Computed values

HSE06 predicts that cadmium on the aluminum site in aluminium nitride (AlN) (charge +1, spin 1, about C1 symmetry, nucleus: Al with 4 N at 1.88 to 1.89 Å, 3.81 Å from the atom with the most spin) (remark: rough, as it's sensitive to the k-mesh; the isotropic part lacks core polarization) has an isotropic ²⁷Al hyperfine coupling a of -9.65 MHz and an axial ²⁷Al hyperfine coupling b (A∥ = a + 2b) of 0.77 MHz.

r²SCAN on HSE06 geometries gives gallium on the aluminum site adjacent to an aluminum vacancy defect in α-aluminium oxide (charge -1, spin 1, about C1 symmetry, nucleus: Al with 6 O at 1.83 to 1.96 Å, 1.87 Å from the atom with the most spin) (remark: the isotropic part lacks core polarization) an isotropic ²⁷Al hyperfine coupling a of -11.4 MHz and an axial ²⁷Al hyperfine coupling b (A∥ = a + 2b) of 0.50 MHz.